Simulation summary

formula & space group & theory & heat of formation [eV per atom] \\
\hline
triclinic ordered Al₀.₅In₀.₅GaS₂Se & No. 1 & SevenNet-0+D3(BJ) (machine-learned potential) & -0.76 \\